monoclinic Sc5ZrN4 [C2/m] | r²SCAN | formation energy from the elements -1.7 eV atom⁻¹
BaY2F8 [C2/m] | r²SCAN | formation energy from the elements -4.4 eV atom⁻¹
rhombohedral ordered PbTe0.5Se0.5 [R-3m] | r²SCAN+rVV10 | formation energy from the elements -0.6 eV atom⁻¹
orthorhombic Ti5Si2Sb2 [Cmce] | r²SCAN+rVV10 | formation energy from the elements -0.7 eV atom⁻¹
tetragonal Fe2Co3 [I4/mmm] | r²SCAN | formation energy from the elements -0.2 eV atom⁻¹
PrOs2Si2 [I4/mmm] | r²SCAN | formation energy from the elements -0.7 eV atom⁻¹
beta-K2SO4-type Ba2SiO4 | r²SCAN | formation energy from the elements -3.3 eV atom⁻¹ [experiment: formation enthalpy = -549.03 kcal/mol (298 K)]
monoclinic Sr2MgTeO6 [C2/m] | r²SCAN | formation energy from the elements -2.5 eV atom⁻¹